First-principles data

Within optB88-vdW//rev-vdW-DF2, the dissociation step *CCHCC → *CHC + *C2 on the (110) facet of IrAl terminated by both Al and Ir (remark: the same calculation in rev-vdW-DF2 missed its lab check) is found to have a forward barrier E$_a$,fwd, referenced to the adsorbed reactant of 1.13 eV.
Within r2SCAN+rVV10//rev-vdW-DF2, the surface reaction Al(CH$_3$)$_2$F_ads → Al(CH$_3$)$_2$_ads + F_ads on CoAl(110), Al/Co termination (remark: the same calculation in rev-vdW-DF2 missed its lab check; the slab's lower magnetic state isn't used) is found to have a forward barrier E$_a$,fwd, referenced to the adsorbed reactant of 0.37 eV and a transition-state energy relative to the gas-phase reactant of -1.00 eV.
the reaction Mo(CH3C(CH2)(CH3)N)((CH3)3CN)(N(CH3)2)2* → Mo((CH3)3CN)(N(CH3)2)2* + CH3C(CH2)(CH3)N* on Mo(110) was studied in RPBE//rev-vdW-DF2 (remark: only an estimate, as no saddle converged), where its forward barrier E$_a$,fwd, referenced to the adsorbed reactant equals 0.72 eV.
Within r2SCAN+rVV10//rev-vdW-DF2, the reaction MoOBr2* → MoBr2* + O* on Si-terminated hexagonal MoSi2(10-11) (remark: the same calculation in rev-vdW-DF2 missed its lab check) is found to have a forward barrier E$_a$,fwd, referenced to the adsorbed reactant of 0.95 eV.
Mo(NH$_2$)Br$_3$* → MoBr$_3$* + NH$_2$* on the Mo/N-terminated β-Mo$_2$N(001) surface was studied in rev-vdW-DF2 (remark: this method missed its lab check; a reactant or product has no intact minimum; further bonds break past the saddle), where its forward barrier E$_a$,fwd, referenced to the adsorbed reactant equals 1.06 eV.
the reaction Sc(CH3CH(CH2)CH3)Cl2* → Sc(CH3C(CH2)CH3)Cl2* + H* on Al/Sc-terminated Al3Sc(111) was studied in rev-vdW-DF2 (remark: this method missed its lab check; the barrier may be too low, as DFT didn't follow the whole path), where its forward barrier E$_a$,fwd, referenced to the adsorbed reactant equals 0.52 eV.
Within r2SCAN+rVV10//rev-vdW-DF2, cyclo[CH(O)CHCHCHCHCH]* → cyclo[CCHCH(O)CHCHCH]* + H* on Ir(111) (remark: the same calculation in rev-vdW-DF2 missed its lab check) is found to have a forward barrier E$_a$,fwd, referenced to the adsorbed reactant of 1.02 eV.
Within optB88-vdW//rev-vdW-DF2, the reaction CHCHCHCHCHCHCCH* → CHCHCHCHCHCHCC* + H* on Cu(111) (remark: the same calculation in rev-vdW-DF2 missed its lab check) is found to have a forward barrier E$_a$,fwd, referenced to the adsorbed reactant of 1.38 eV.
Within r2SCAN+rVV10//rev-vdW-DF2, BO* + * → B* + O* on Al/Ni-terminated NiAl(110), with * a surface site (remark: the same calculation in rev-vdW-DF2 missed its lab check; the barrier may be too low, as DFT didn't follow the whole path) is found to have a forward barrier E$_a$,fwd, referenced to the adsorbed reactant of 1.41 eV.
Within rev-vdW-DF2, the reaction Cu(CH3C(O)CHC(CH2)O)(acac)* → Cu(acac)* + CH3C(O)CHC(CH2)O* on Al-terminated θ-CuAl2(001) (acac: acetylacetonate) (remark: this method missed its lab check; the surface itself rearranges; a bond is so stretched that an adsorbate may be little more than its pieces) is found to have a forward barrier E$_a$,fwd, referenced to the adsorbed reactant of 0.46 eV.
Within RPBE//rev-vdW-DF2, *CH$_3$Cl → *CH$_3$ + *Cl on Al$_3$Ta(110) (Al-terminated) is found to have a forward barrier E$_a$,fwd, referenced to the adsorbed reactant of 0.75 eV and a transition-state energy relative to the gas-phase reactant of 0.77 eV.
Within r2SCAN+rVV10//rev-vdW-DF2, the reaction Ru(EtCp)(dmpd)* → Ru(CH3C(CH)CHC(CH2)CH3)(EtCp)* + H* on Ru(0001) (dmpd: 2,4-dimethylpentadienyl) (remark: the same calculation in rev-vdW-DF2 missed its lab check; an adsorbed state has a lower form, perhaps behind a barrier) is found to have a forward barrier E$_a$,fwd, referenced to the adsorbed reactant of 0.36 eV.
Within optB88-vdW//rev-vdW-DF2, loss of one H from BHOC(CH$_3$)(CHC(CH$_3$)(O))* to form BOC(CH$_3$)(CHC(CH$_3$)(O))* and H* on nickel (111) (remark: the same calculation in rev-vdW-DF2 missed its lab check) is found to have a forward barrier E$_a$,fwd, referenced to the adsorbed reactant of 0.26 eV.
*CH$_3$OH → *CH$_3$O + *H on NiSi$_2$(111) (Si-terminated) was studied in RPBE//rev-vdW-DF2, where its forward barrier E$_a$,fwd, referenced to the adsorbed reactant equals 0.51 eV and its transition-state energy relative to the gas-phase reactant equals 0.54 eV.
Within RPBE//rev-vdW-DF2, the reaction RuI* → Ru* + I* on Ru/Si-terminated CsCl-type RuSi(110) is found to have a forward barrier E$_a$,fwd, referenced to the adsorbed reactant of 0.48 eV.
the reaction SiCl3* → SiCl2* + Cl* on W(110) was studied in optB88-vdW//rev-vdW-DF2 (remark: the same calculation in rev-vdW-DF2 missed its lab check), where its forward barrier E$_a$,fwd, referenced to the adsorbed reactant equals 0.10 eV.
Within rev-vdW-DF2, the reaction CH2NH* → CHNH* + H* on Co/Si-terminated CoSi2(110) (remark: this method missed its lab check) is found to have a forward barrier E$_a$,fwd, referenced to the adsorbed reactant of 0.61 eV and a transition-state energy relative to the gas-phase reactant of -1.33 eV.
the dissociation of Ta(NH$_3$)Cl$_3$* into Ta(NH$_3$)Cl$_2$* and Cl* on N-terminated ε-TaN(10$\bar{1}$1) was studied in RPBE//rev-vdW-DF2, where its forward barrier E$_a$,fwd, referenced to the adsorbed reactant equals 0.14 eV.
*CH$_2$N → *HCN + *H on RuAl(100) (Al-terminated) was studied in RPBE//rev-vdW-DF2, where its forward barrier E$_a$,fwd, referenced to the adsorbed reactant equals 2.04 eV.
Within rev-vdW-DF2, the dissociation of SiIN(C(CH$_3$)(NCH$_3$))(CH$_3$)* into SiN(C(CH$_3$)(NCH$_3$))(CH$_3$)* and I* on the Si-terminated (011) surface of MnP-type RhSi (axes b < a < c) (remark: this method missed its lab check) is found to have a forward barrier E$_a$,fwd, referenced to the adsorbed reactant of 0.28 eV.
Within r2SCAN+rVV10//rev-vdW-DF2, the reaction CHCN* → CH* + CN* on N/Ti-terminated TiN(100) (remark: the same calculation in rev-vdW-DF2 missed its lab check) is found to have a forward barrier E$_a$,fwd, referenced to the adsorbed reactant of 2.39 eV.
the decomposition of adsorbed SiCl$_3$N(C(CH$_3$)(NCH$_3$))(CH$_3$) to adsorbed SiCl$_2$N(C(CH$_3$)(NCH$_3$))(CH$_3$) and adsorbed Cl over the Ni/Si-terminated (111) surface of NiSi was studied in rev-vdW-DF2 (remark: this method missed its lab check; a lower, chelated state may have been missed), where its forward barrier E$_a$,fwd, referenced to the adsorbed reactant equals 0.78 eV.
*SiHF → *SiF + *H on NbSi$_2$(10$\bar{1}$2) (Si-terminated) was studied in r2SCAN+rVV10//rev-vdW-DF2 (remark: the same calculation in rev-vdW-DF2 missed its lab check; the surface itself rearranges), where its forward barrier E$_a$,fwd, referenced to the adsorbed reactant equals 0.08 eV.
Within RPBE//rev-vdW-DF2, the surface reaction AlH(acac)(ads) → AlH(ads) + acac(ads) on Al/Rh-terminated RhAl(110) (acac: acetylacetonate) (remark: the saddle has no imaginary mode on a rigid slab; DFT didn't follow the whole path) is found to have a forward barrier E$_a$,fwd, referenced to the adsorbed reactant of 3.15 eV.
SiHF* dissociation to SiF* + H* on Ni-terminated δ-Ni$_2$Si(100) (cell axes ordered b < a < c) was studied in r2SCAN+rVV10//rev-vdW-DF2 (remark: the same calculation in rev-vdW-DF2 missed its lab check; the top lies below the separated reactants or products), where its forward barrier E$_a$,fwd, referenced to the adsorbed reactant equals 0.31 eV.
splitting of CHCCHC* into co-products CCHC* and CH* on the (111) face of rhodium was studied in rev-vdW-DF2 (remark: this method missed its lab check; a much lower path may exist), where its forward barrier E$_a$,fwd, referenced to the adsorbed reactant equals 1.31 eV.
Within optB88-vdW//rev-vdW-DF2, CH$_2$OH_ad → HCHO_ad + H_ad on Al-terminated γ-TiAl (110) (remark: the same calculation in rev-vdW-DF2 missed its lab check) is found to have a forward barrier E$_a$,fwd, referenced to the adsorbed reactant of 0.53 eV.
the reaction TiCpCl3* → TiCl3* + (Cp)* on Si-terminated C54-TiSi2(111) was studied in RPBE//rev-vdW-DF2 (remark: DFT didn't follow the whole path; the reactant is unbound in this method, so this means little), where its forward barrier E$_a$,fwd, referenced to the adsorbed reactant equals 1.73 eV.